Simulation summary

Task: estimate the r2SCAN+rVV10 result for Ca₃Sn₂O₇ in I4/mmm, no. 139 (remark: doubtful: it includes the strain energy of another functional's geometry).
Answer: formation energy per atom -2.59 eV/atom

Task: estimate the BLYP result for VMoPd8 in P4/m (remark: doubtful: it includes the strain energy of another functional's geometry).
Answer: formation energy per atom -0.09 eV/atom